Computed values

Compound, Space group, Case, Method, Remark, Work function minus that of the bare surface [eV]
Cu, #225, "adsorbed F* on the (111) facet, unreconstructed vicinal (557) surface with A-type steps (close-packed, square microfacet), terrace width 12.4 Å, one F per 7.6 Å of step length, F in the hcp hollow site at the terrace center, bound to 3 terrace Cu atoms", DFT-PBEsol, converged only to about 0.04 eV, 0.19